Computed values

DFT (LDA) run on MoC in P63/mmc finished: electronic DOS in a window of about ±0.2 eV centered on the Fermi energy = 0.336 states/eV per atom